Crystal	System	Functional	Remark	Segregation energy from a substitutional site in bulk Cu (negative if bound) (most stable site) [eV]
Mn impurity at a Σ19 [1-10](331) symmetric tilt GB in fcc Cu	1 solute atom per 1.11 nm²	RPBE	the same calculation in r2SCAN missed its lab check	-0.15
Zr at the Cu/TiN coincidence phase boundary with (111) planes facing each other and Ti-terminated TiN	1 solute per 0.66 nm², 4:3 surface unit cell match, twist angle 30°, TiN strain -2.4% and -2.4%	r²SCAN	not checked against measurements; an idealized interface, with no sites tried inside the TiN	-0.15